Computed values

Nb$_{2}$AlC MAX phase, Al-site Cd, ε$_{biaxial}$ = -0.75%, strain plane (0001) in the ordered-cell basis, doping level 1/8 by LDA (remark: doubtful: it includes the strain energy of another functional's geometry) -> substitution energy 1.01 eV
B$_{3}$N$_{2}$P [P3m1], N-site S (site 2 of 2), sublattice concentration 1/8 by PBEsol -> substitution energy 3.39 eV
BAl$_{3}$P$_{2}$As$_{2}$ [P3m1], B-site Pb, sublattice concentration 1/4 by PBEsol -> substitution energy -0.19 eV
InGa$_{3}$S$_{4}$ [P3m1], S-site As (site 2 of 4), sublattice concentration 1/16 by rev-vdW-DF2 -> substitution energy 1.85 eV
TiIr2NbO8 [Cmmm], N substituting for O (next to 2 Ir and 1 Ti), 1 in 16 by PBE -> substitution energy 2.55 eV
Ge$_{3}$Si$_{3}$N$_{8}$ [Pm], N-site S (site 7 of 8), sublattice concentration 1/16 by r2SCAN (remark: doubtful) -> substitution energy 4.44 eV
Ta3NbS8, Se substituting for S (next to 1 Nb and 2 Ta) in a sheet, 1 in 24 by PET-OMAD-S (machine-learned potential) -> substitution energy 0.40 eV
MgRh6As4 [P-6m2], Ni substituting for Rh (4-fold site), 1 in 18 by PET-OMat-S (machine-learned potential) -> substitution energy 0.44 eV
InGaAlAs$_{3}$ [Pmm2], Al-site Ge, sublattice concentration 1/4 by r2SCAN (remark: doubtful: it includes the strain energy of another functional's geometry) -> substitution energy 1.93 eV
Hf4TiN5 [I4/mmm], Zr substituting for Hf (site 2 of 2), 1 in 20 by PBEsol (remark: doubtful) -> substitution energy -0.05 eV
fcc Ru, substitutional Au, sublattice concentration 1/27 by MACE-MPA-0 (machine-learned potential) -> substitution energy 0.98 eV
GaAl$_{2}$N$_{3}$ [P3m1], N-site O (site 5 of 6), sublattice concentration 1/24 by MACE-MPA-0 (machine-learned potential) -> substitution energy -2.08 eV